* GaInCu2O4 (space group P-3m1): PBEsol ΔE_f -1.25 eV per atom
* PbSrF4 (space group P4/nmm): LAK (remark: doubtful: it includes the strain energy of another functional's geometry) ΔE_f -3.46 eV per atom